Compound & Symmetry & Theory & Net magnetic moment [μB/atom] \\
\hline
RhPd4Ag & Fddd & r2SCAN & 0.42 \\
CaLaFeCrO6 & Pc & r2SCAN+U & 0.00 \\